formula  space group  system  method  remark  relative energy E_rel (reference: I-42d ordering) [meV atom⁻¹]
CuAlTe2  Pmm2  -  HSE06  -  10.79
Ga2SiSe  Aem2, orthorhombic  -  MS2  doubtful: it includes the strain energy of another functional's geometry  26.20
HgMgTe2  Amm2, orthorhombic  -  optB86b-vdW  doubtful: it includes the strain energy of another functional's geometry  -2.529
AlAgS2  Ama2, orthorhombic  -  PBEsol  -  96.11
CdZnTe2  Aem2  -  r²SCAN  -  2.521
ZnGeAs2  Pmm2  -  PBEsol  -  23.22
GaAgSe2  Ama2, orthorhombic  -  MS1  doubtful: it includes the strain energy of another functional's geometry  71.92
InCuS2  Aem2, orthorhombic  -  r2SCANh  doubtful: it includes the strain energy of another functional's geometry  38.47
GaCuO2  C2, monoclinic  C2 order  r2SCAN-L  doubtful: it includes the strain energy of another functional's geometry  53.72
AlCuS2  Pmn2_1, orthorhombic  -  HSEsol  doubtful: it includes the strain energy of another functional's geometry  108.1
SnCdAs2  Pmn2_1, orthorhombic  -  r2SCAN+rVV10  doubtful: it includes the strain energy of another functional's geometry  50.89
Al2PSb  Ama2, orthorhombic  -  HSE06  -  27.65